Computed values

formula; space group; case; method; remark; result
Sr2Pd3AlSi4; No. 115; neutral native Al interstitial, 30-atom host supercell; r2SCAN meta-GGA; -; greatest distance moved by any host atom 2.293 angstrom
HfTaNb2C4; No. 160; -; PET-MAD-S 1.6 (machine-learned potential); -; "C44 194.3 GPa; Poisson's ratio (Voigt–Reuss–Hill average) 0.242; longitudinal wave speed c_L in a polycrystal 6.410 km s⁻¹; v_t (polycrystal) 3.740 km s⁻¹; Debye temperature Θ_D from the average sound velocity 547.0 K"
ordered Sn0.25Si0.75O2; No. 156; -; r2SCAN meta-GGA; -; hole conductivity effective mass (directional harmonic mean) 2.172 m0
tantalum triselenide; No. 11; free-standing 2D crystal, layer number N = 1; PET-OMat-S (machine-learned potential); doubtful: it includes the strain energy of another functional's geometry; enthalpy of formation -0.64 eV per atom
Hf2PdAu3; No. 99; (1 1 0) face, 7.4 Å thick film; r2SCAN meta-GGA; -; workfunction 4.47 eV
HfFe4Al; No. 216; vanadium-on-Hf substitution, 1 in every 4 substituted; r2SCAN meta-GGA; doubtful; "mean density of states in a window of roughly ±0.4 eV centred on E_F 0.649 states/eV per atom; spin polarization near E_F -12.47 %; net spin magnetic moment per cell 29.23 Bohr magnetons; maximum site-projected spin moment 2.371 Bohr magnetons"
TaB; Fm-3m; -; LAK; -; mean density of states in a window of roughly ±0.4 eV centred on E_F 0.175 states/eV per atom
Ru6GaGe; No. 187; -; r2SCAN meta-GGA; doubtful: the cell and its end members may not have kept one structure; ΔE_mix vs. P63/mmc Ru3Ge and P63/mmc Ru3Ga -0.080 meV per atom
FrK2CrO4; No. 121; (1 0 0) face, 6.4 Å thick film; r2SCAN meta-GGA; -; specific surface energy 0.30 J m⁻²
La2Ni2Ga; No. 15; Zn-on-Ga substitution, 1 in every 6 substituted; HSE06 hybrid DFT; -; mean density of states in a window of roughly ±0.4 eV centred on E_F 0.523 states/eV per atom
HfVS2TeSe; -; sheet; rVV10; -; net spin moment 0.20 μB/atom
Ruddlesden-Popper Ba2ZrO4; I4/mmm; Gd substituting for Ba, 1 in 10; SevenNet-l3i5 (machine-learned potential); -; substitutional energy -0.32 eV
ordered Cd0.25Hg0.5Zn0.25S; No. 121; Ga-on-Zn substitution, 1 in every 4 substituted; DFT-LDA; doubtful: it includes the strain energy of another functional's geometry; substitutional energy 0.67 eV
Pt3In; I4/mmm; (100) surface, 8.1 Å film; PET-OMat-S (machine-learned potential); -; specific surface energy 1.35 J m⁻²
Cu2InSn; No. 59; (1 0 0) face, 8.1 Å thick film; r2SCAN meta-GGA; doubtful; mean density of states in a window of roughly ±0.2 eV centred on E_F 0.436 states/eV per atom
K4InBr5; I4/m; -; r2SCAN meta-GGA; -; enthalpy of formation -1.83 eV per atom
ordered YGa1.5Al1.5; No. 166; -; r2SCAN meta-GGA; -; enthalpy of formation -0.51 eV per atom
ordered HfS0.25Se0.25Te1.5; No. 6; neutral Hf-site vacancy (site 4 of 4), 24 atoms per supercell, pure elements as reference; MACE-MPA-0+D3(BJ) (machine-learned potential); -; defect formation enthalpy ΔH_f 3.78 eV
calcium pyroselenite; No. 15; (0 0 1) face, 10.7 Å thick film; BEEF-vdW; -; electron affinity 3.10 eV
Pd5Au2Sb; I4/mmm; (100) surface, 8.2 Å film; r2SCAN meta-GGA; doubtful; mean density of states in a window of roughly ±0.2 eV centred on E_F 0.536 states/eV per atom
LuRhSn; No. 157; neutral Rh-on-Sn antisite defect, 27-atom host supercell; r2SCAN meta-GGA; doubtful: the result may have an error that comes from the set-up or the analysis; average nearest-neighbor outward relaxation at the defect site 0.092 angstrom
Li2ThTl2S4; No. 12; Sb-on-S substitution (next to 1 Li), 1 in every 16 substituted; GGA-PBEsol; doubtful: the moment doesn't fit the electron count, so bands are partly filled on this k-mesh; "net spin magnetic moment per cell 0.778 Bohr magnetons; maximum site-projected spin moment 0.220 Bohr magnetons"
YAgS2; No. 113; (0 0 1) face, 16.3 Å thick film; HSE06 hybrid DFT; -; ionization potential (IP) 5.75 eV
SrCuP; P-6m2; neutral Cu-on-P antisite, 24-atom cell; PBEsol+D3; -; mean density of states in a window of roughly ±0.4 eV centred on E_F 0.347 states/eV per atom
Sc4SiTe3; I4/mmm; (100) surface, 11.4 Å film; HSE06 hybrid DFT; doubtful: it includes the strain energy of another functional's geometry; specific surface energy 0.42 J m⁻²
Hf6NO; R-3; -; r2SCAN meta-GGA; -; mean atomic volume 17.2 A^3/atom
Sr2Pd3AgBi4; No. 115; neutral Pd-site vacancy (5-fold site), 30-atom host supercell; BEEF-vdW; -; mean density of states in a window of roughly ±0.4 eV centred on E_F 0.473 states/eV per atom
Cd2ZnSeTe2; No. 36; -; rMS-RPBEl; doubtful: it includes the strain energy of another functional's geometry; enthalpy of formation -0.48 eV per atom
CaCu2S2; P-3m1; (11-20) surface, 15.4 Å film; EV93; -; ionization potential (IP) 3.54 eV
CoRh3Sb8; No. 1; -; PET-OMat-S (machine-learned potential); -; "v_t (polycrystal) 2.503 km s⁻¹; Debye temperature Θ_D from the average sound velocity 296.1 K"
FeCoPt2; No. 8; -; HSE06 hybrid DFT; -; computed energy gap 0.00 eV
Ni3InAl2; No. 123; -; DFT-LDA; -; mean density of states in a window of roughly ±0.2 eV centred on E_F 0.371 states/eV per atom